Calculated properties

1. hexagonal Na$_3$Ba$_3$As$_2$Bi in P$\bar{6}$2m, at 1.5 GPa: SCAN directionally averaged hole effective mass (harmonic mean) 0.283 mₑ
2. monoclinic POF in P2$_1$: HSE06+D3 cell volume per atom 17 Å3/atom
3. tetragonal Ta$_4$N$_5$ (tantalum nitride) in I4/m, -3% biaxial strain in the (100) plane: WC calculated bandgap energy 0.0 eV
4. orthorhombic ordered In$_{0.2}$Ga$_{0.8}$Sb in Imm2, on the lattice of InAl4Sb5: r2SCAN mean nearest-neighbour (NN) spacing 2.684 angstrom, average of the 4 shortest interatomic distances from the Ga site 2.679 angstrom
5. tetragonal Ag$_2$Pd$_2$SbAs in P4mm, on the lattice of Rh2Pd2SbAs: r2SCAN mean nearest-neighbour (NN) spacing 2.549 angstrom, average of the 12 shortest interatomic distances from the Ag site 2.786 angstrom
6. Ag2Cu4Pt3Sn3 in P3m1: PET-OMat-S (machine-learned potential) cell volume per atom 17 Å3/atom
7. hexagonal LaAuAl intermetallic in P$\bar{6}$m2: SevenNet-0 (machine-learned potential) cell volume per atom 24 Å3/atom
8. tetragonal TaNi$_6$Cd intermetallic in P4/mmm: PET-OMat-S (machine-learned potential) modulus of rigidity (Hill average) 77.90 GPa, polycrystalline Young's modulus (Hill) 203.4 GPa, C$_{11}$ 247.2 GPa, C$_{12}$ 144.8 GPa, C$_{13}$ 137.2 GPa, C$_{33}$ 237.6 GPa